Simulation summary

## amorphous InGaZnO4, O atom (of a hydroxyl; neighbours In at 2.15 Å (which has 6 O), In at 2.25 Å (6 O), In at 2.51 Å (6 O); H at 0.991 Å; 0.99 Å from the defect) at interstitial H (charge +1; as a hydroxyl; nearest metals In at 2.5 Å, In at 2.7 Å, Ga at 2.7 Å, Ga at 2.9 Å and In at 3.1 Å)
r²SCAN results
remark: not checked against measurements; a learned potential made the glass; without the cell's charged background, about 0.2 eV higher per unit of positive charge; with the core hole its sign may differ
initial-state O 1s core-level binding energy shift relative to the O average in the defect-free film: 0.98 eV
initial-state O 1s core-level binding energy shift relative to the same atom in the defect-free structure: 1.53 eV

## amorphous InZnO_x (In/Zn = 1/5), O atom (bonded to 4 Zn; 3.53 Å from the defect) at interstitial H (charge -1; as a hydroxyl; nearest metals Zn at 2.4 Å, Zn at 2.5 Å, In at 2.6 Å, Zn at 2.7 Å and In at 2.9 Å)
r²SCAN results
remark: not checked against measurements; a learned potential made the glass; it may ionize in a larger cell; metals trap two of the electrons, and in HSE06 such forms are almost never as stable as charge +1; without the cell's charged background, about 0.2 eV higher per unit of positive charge; with the core hole its sign may differ
initial-state O 1s core-level binding energy shift relative to the O average in the defect-free film: 0.21 eV
initial-state O 1s core-level binding energy shift relative to the same atom in the defect-free structure: 0.07 eV

## non-crystalline In–Ga–Zn oxide with [In]:[Ga]:[Zn] = 5:1:6, O atom (bonded to 3 In and 1 Zn; 2.65 Å from the defect) at an O vacancy (charge 0; the missing O was bonded to 1 In and 3 Zn; nearest metals In at 1.5 Å, Zn at 1.5 Å, Zn at 2.4 Å, Zn at 2.9 Å and In at 3.5 Å)
r²SCAN results
remark: not checked against measurements; a learned potential made the glass; it may ionize in a larger cell; with the core hole its sign may differ
initial-state O 1s core-level binding energy shift relative to the O average in the defect-free film: 0.19 eV
initial-state O 1s core-level binding energy shift relative to the same atom in the defect-free structure: 0.20 eV

## non-crystalline In–Ga–Zn oxide with [In]:[Ga]:[Zn] = 1:1:2, O atom (bonded to 4 Zn; 2.56 Å from the defect) at an O vacancy holding one H (charge +1; as H on metal; the missing O was bonded to 1 In, 1 Ga and 2 Zn; nearest metals Zn at 1.6 Å, In at 2.0 Å, Ga at 2.5 Å, Zn at 3.1 Å and Zn at 3.3 Å)
r²SCAN results
remark: not checked against measurements; a learned potential made the glass; includes a lasting rearrangement of the glass; without the cell's charged background, about 0.2 eV higher per unit of positive charge; with the core hole its sign may differ
initial-state O 1s core-level binding energy shift relative to the O average in the defect-free film: 0.51 eV
initial-state O 1s core-level binding energy shift relative to the same atom in the defect-free structure: 0.25 eV

## amorphous InGaO_x (In/Ga = 3/1), O atom (bonded to 1 In and 2 Ga; 3.82 Å from the defect) at interstitial H (charge +1; as a hydroxyl; nearest metals Ga at 2.5 Å, In at 2.7 Å, Ga at 2.9 Å, Ga at 3.2 Å and In at 3.2 Å)
r²SCAN results
remark: not checked against measurements; a learned potential made the glass; without the cell's charged background, about 0.2 eV higher per unit of positive charge; with the core hole its sign may differ
initial-state O 1s core-level binding energy shift relative to the O average in the defect-free film: 0.06 eV
initial-state O 1s core-level binding energy shift relative to the same atom in the defect-free structure: 0.36 eV

## non-crystalline In–Ga–Zn oxide with [In]:[Ga]:[Zn] = 2:1:1, O atom (bonded to 3 In and 1 Ga; 3.57 Å from the defect) at interstitial H (charge +1; as a hydroxyl; nearest metals Ga at 2.4 Å, In at 2.7 Å, In at 2.8 Å, Ga at 2.9 Å and Zn at 3.0 Å)
r²SCAN results
remark: not checked against measurements; a learned potential made the glass; without the cell's charged background, about 0.2 eV higher per unit of positive charge; with the core hole its sign may differ
initial-state O 1s core-level binding energy shift relative to the O average in the defect-free film: 0.78 eV
initial-state O 1s core-level binding energy shift relative to the same atom in the defect-free structure: 0.15 eV